crystal & space group & method & remark & bulk ballistic conductance per area at 300 K (along [1-210]) [×10¹⁵ S/m²] \\
\hline
hexagonal Ti & P6₃/mmc, #194 & r2SCAN & not checked against measurements & 0.612 \\